First-principles data

Formula & Space group & Theory & Result \\
\hline
HfN$_3$Zr$_5$ & Cmmm, no. 65 & DFT (r2SCAN) & mean Bader atomic volume of hafnium 19.1 Å³; mean Bader atomic volume of zirconium 17.6 Å³; mean Bader atomic volume of nitrogen 12.4 Å³ \\
Bi₂MnY₆ & P6̄2m & r2SCAN+rVV10 & mean Bader atomic volume of yttrium 21.3 Å³; mean Bader atomic volume of manganese 41.0 Å³; mean Bader atomic volume of bismuth 45.4 Å³ \\
C$_3$Cr$_2$S$_3$V$_4$ & C2/c, no. 15 & DFT (r2SCAN) & mean Bader atomic volume of vanadium 8.5 Å³; mean Bader atomic volume of chromium 8.5 Å³; mean Bader atomic volume of carbon 11.3 Å³; mean Bader atomic volume of sulfur 17.6 Å³ \\
B$_2$Hf$_2$MoRu$_5$ & P4/mbm, no. 127 & DFT (r2SCAN) & mean Bader atomic volume of hafnium 12.2 Å³; mean Bader atomic volume of molybdenum 13.6 Å³; mean Bader atomic volume of ruthenium 16.2 Å³; mean Bader atomic volume of boron 7.8 Å³ \\
AgNi$_2$Pt$_3$ & P-3m1, no. 164 & DFT (r2SCAN) & mean Bader atomic volume of nickel 10.6 Å³; mean Bader atomic volume of platinum 16.7 Å³; mean Bader atomic volume of silver 14.8 Å³ \\
C11H15AgCl2N2O6S & P21 & r2SCAN+rVV10 & mean Bader atomic volume of chlorine 27.4 Å³ \\
B$_6$Ba$_7$MnO$_{18}$ & R-3, no. 148 & r2SCAN+U & mean Bader atomic volume of barium 24.0 Å³; mean Bader atomic volume of manganese 7.0 Å³; mean Bader atomic volume of boron 1.7 Å³; mean Bader atomic volume of oxygen 15.6 Å³ \\
La2Mg2Ru & I4/mmm & DFT (r2SCAN) & mean Bader atomic volume of lanthanum 25.5 Å³; mean Bader atomic volume of magnesium 27.1 Å³; mean Bader atomic volume of ruthenium 26.7 Å³ \\
cubic Laves phase Zn$_2$Zr & - & DFT (r2SCAN) & mean Bader atomic volume of zirconium 16.9 Å³; mean Bader atomic volume of zinc 16.4 Å³ \\
Fe$_2$Ni & Immm, no. 71 & DFT (r2SCAN) & mean Bader atomic volume of iron 11.2 Å³; mean Bader atomic volume of nickel 12.2 Å³ \\
Br$_9$C$_2$Pr$_5$ & P2$_1$/c, no. 14 & r2SCAN+rVV10 & mean Bader atomic volume of praseodymium 21.1 Å³; mean Bader atomic volume of carbon 16.7 Å³; mean Bader atomic volume of bromine 37.6 Å³ \\
AlLi$_3$O$_5$Si & Pna2$_1$, no. 33 & DFT (r2SCAN) & mean Bader atomic volume of lithium 3.0 Å³; mean Bader atomic volume of aluminum 3.5 Å³; mean Bader atomic volume of silicon 2.8 Å³; mean Bader atomic volume of oxygen 16.6 Å³ \\
CuDyEuS$_3$ & Pnma, no. 62 & DFT (r2SCAN) & mean Bader atomic volume of europium 19.8 Å³; mean Bader atomic volume of dysprosium 15.2 Å³; mean Bader atomic volume of copper 12.9 Å³; mean Bader atomic volume of sulfur 26.5 Å³ \\
AgGaAl & I4mm & DFT (r2SCAN) & mean Bader atomic volume of silver 19.1 Å³; mean Bader atomic volume of gallium 18.2 Å³; mean Bader atomic volume of aluminum 13.2 Å³ \\
FeK$_5$O$_4$ & Pbca, no. 61 & r2SCAN+U & mean Bader atomic volume of potassium 20.5 Å³; mean Bader atomic volume of iron 9.8 Å³; mean Bader atomic volume of oxygen 19.5 Å³ \\
Co$_6$Cr$_5$Mn & Cmmm, no. 65 & DFT (r2SCAN) & mean Bader atomic volume of chromium 10.2 Å³; mean Bader atomic volume of manganese 10.6 Å³; mean Bader atomic volume of cobalt 12.5 Å³ \\